[rev-vdW-DF2] Cs2CdSnBr2Cl4 (I4/mmm): E_f = -1.61 eV atom⁻¹
[HSE06@PBE] ilmenite-type calcium tin oxide: calculated E_g^dir = 4.994 eV
[r2SCAN] Rb3Sb2Cl9 (P321): m_e* = 0.93 m0
[LDA] MgZnSe2 (P63mc): mean atomic volume = 23.5 Å3/atom
[PBEsol] Au4N3Cl3 (C2), +1% uniaxial strain along [010]: mean atomic volume = 18.8 Å3/atom
[PBE] stannous oxide (SnO), 2D form: average in-plane Young's modulus Y_2D = 54.12 N/m
[PET-MAD-S 1.6 (machine-learned potential)] Li2AgSb (Cmcm), +2.4% biaxial strain in the (001) plane, other dimensions held: wavenumber of the lowest-lying optical phonon at the Brillouin zone centre (negative if imaginary) = 42.40 1/cm
[MACE-MPA-0 (machine-learned potential)] BaSrCu2O4 (Amm2), -1.6% uniaxial strain along [100]: mean atomic volume = 15.8 Å3/atom
[HSE03] CaH4HgO4, sheet: electron affinity (EA) = 2.26 eV
[PET-OMat-S (machine-learned potential)] Al2AsP (R3m): E_f = -0.55 eV atom⁻¹
[PBE] Zr2O3S (Pmm2): m_e* = 0.67 m0
[LDA] InTe, sheet, -1% biaxial strain in its plane: electron affinity (EA) = 3.92 eV
[PBEsol] CdHgZnS3 (Imm2): calculated E_g^dir = 0.597 eV
[PBE+U] Ag2TlCrF6 (P4/mnc): mean atomic volume = 16.7 Å3/atom
[PBEsol] Sc2WN2O2 (P-6m2): E_f = -1.84 eV atom⁻¹
[PBE+U] Sr2CrOF6 (Cc): largest local magnetic moment (spin contribution) = 2.280 μB
[r2SCAN] lead(II) selenide (PbSe), 2D form: wavenumber of the lowest-lying optical phonon at the Brillouin zone centre (negative if imaginary) = 15.53 1/cm
[Tersoff (force field)] Si7C (P-43m), +1.6% biaxial strain in the (111) plane, other dimensions held: strain energy = 7.582 meV per atom, average in-plane stress (tensile positive) = 4.332 GPa
[PBE] Fe2CoPd (Imm2), on the lattice of Fe2CoNi: net magnetization = 1.73 μ_B/atom
[LDA] AlIn2GaAs2Bi2 (Pmm2): calculated E_g = 0.00 eV
[optB88-vdW] GeBiSbSe4 (I-4m2): mean atomic volume = 28.5 Å3/atom
[PBE] CaRuO2S (P4/mmm) (remark: doubtful): net magnetization = 0.13 μ_B/atom
[PBE+SOC] rock-salt BaO (Fm-3m): orientationally averaged effective hole mass (harmonic average) = 1.019 m0
[PBE+D3(BJ)] W2Hf2Se7Te (P3m1): average DOS within approximately ±0.4 eV of the Fermi level = 0.264 states/eV per atom